{"formula": "ordered NbAs0.5P0.5", "sg": "Imm2", "case": "ε_biax = +0.8% in the (001) plane", "xc": "TPSS", "calculated band gap [eV]": 0.00}
{"formula": "MgZn4S5", "sg": "R3m", "case": "-3.6% uniaxial strain along [11-20]", "xc": "PBE0", "calculated band gap [eV]": 4.03}